Calculations on the (100) surface of MoNiSi (Pnma) (6.0 Å film) with PBEsol (remark: doubtful: this method may have relaxed the cell to another structure than the given one) yield an electron work function of 4.59 eV.